Calculated properties

crystal  space group  case  functional  result
Al2 Ga2 Ir3 Pt1 Zr4  #44  -  r2SCAN  mean interatomic distance between iridium and its 11 nearest neighbouring atoms 2.893 Å
Ba2 Ge4 Ir1 Pt3  #115  substitutional cesium impurity at the barium site, on 1 of 8 sublattice sites  PBEsol  ΔE$_{sub}$ 2.76 eV
N4 Ta1 W3  #25  neutral vacant nitrogen site (site 3 of 4), 32-site supercell  PBEsol  DOS within ~0.4 eV of E$_F$ 0.417 states/eV per atom
Hf1 Pd6 Zn5  #65  neutral hafnium on the zinc site (site 1 of 3), 36-atom simulation cell, with respect to the elemental phases  PET-MAD-S 1.6 (machine-learned potential)  defect formation enthalpy ΔH$_f$ 0.26 eV